DFT results

Q: What does r²SCAN give for Ce(AsO4)F (No. 62)?
A: The ν of the strongest IR band is 734 1/cm, the integrated molar absorption coefficient of the strongest IR band is 1536 km/mol, the sum of infrared (IR) band intensities is 7428 km/mol and the maximum polar LO phonon wavenumber is 936 1/cm.

Task: estimate the r2SCAN+rVV10 result for Pt(NO3)2 (P21/c).
Answer: single-axis rms displacement u_rms (Pt, 0 K) 0.032 angstrom, single-axis rms displacement u_rms (N, 0 K) 0.052 angstrom and single-axis rms displacement u_rms (O, 0 K) 0.063 angstrom

Q: What does r²SCAN give for BaPbSi2O6 (No. 63)?
A: The ω_max is 1160 1/cm, the frequency of the highest longitudinal optical (LO) mode at the Γ point is 1160 1/cm, the average phonon frequency is 418 1/cm, the Debye temperature from the mean phonon frequency is 801 K, the maximum phonon gap is 113 1/cm and the zero-point energy is 77.7 meV/atom.

Task: estimate the r2SCAN+U+rVV10 result for MnAlBr5 (C2/c).
Answer: NN Al–Br separation 2.31 angstrom and NN Mn–Br separation 2.59 angstrom